DFT results

r²SCAN predicts that Y2MoO3(SeO3)3 (P-1) has a highest longitudinal-optic (LO) polar mode frequency of 963 cm-1.